unsupported 5-cation-layer (111) slab cleaved from ferroelectric o-ZrO₂ (Pca21), polar axis c, in-plane lattice relaxed, with areas as cut, with 1 × (OH⁻ added on the positive face and H⁺ added on the negative face) per 46 Å² cell by one-shot HSE06 on r2SCAN+rVV10 orbitals and geometries (remark: not checked against measurements) => surface energy (mean of both faces, relative to the crystal and free H2O at 0 K) 0.8 J m-2, formation energy relative to monoclinic P21/c bulk and gas-phase H₂O at 0 K 303.3 meV per cation, bulk energy of the parent phase with respect to monoclinic P21/c bulk 62.4 meV per cation, reaction energy ΔE per +/− charge pair deposited on the surfaces of the adsorbate-free slab, with H₂O as reactant (negative if downhill) -2.046 eV
a free-standing (111) film of 6 cation layers cut from polar orthorhombic (Pca21) HfO2, polar axis c, 1×2 cell, with 2 × (OH⁻ added on the positive face and H⁺ added on the negative face) per 90 Å² cell by one-shot HSE06 on r2SCAN+rVV10 orbitals and geometries (remark: not checked against measurements) => surface energy (mean of both faces, relative to the crystal and free H2O at 0 K) 1.0 J m-2, formation energy relative to monoclinic P21/c bulk and gas-phase H₂O at 0 K 298.9 meV per cation, bulk energy of the parent phase with respect to monoclinic P21/c bulk 71.9 meV per cation, reaction energy ΔE per +/− charge pair deposited on the surfaces of the adsorbate-free slab, with H₂O as reactant (negative if downhill) -2.346 eV
vacuum-separated Hf₀.₅Zr₀.₅O₂ (101) slab containing 6 cation planes and constructed from the tetragonal structure (space group P42/nmc), indexed on a 3.6 × 3.6 × 5.2 Å cell, Hf and Zr in alternate planes, with 2 H2O taken up on each face per 45 Å² cell by r2SCAN on r2SCAN+rVV10 geometries (remark: the same calculation in r2SCAN+rVV10 missed its lab check) => surface energy (mean of both faces, relative to the crystal and free H2O at 0 K) 0.3 J m-2, mean H₂O uptake energy per molecule, relative to the adsorbate-free film (negative if downhill) -1.419 eV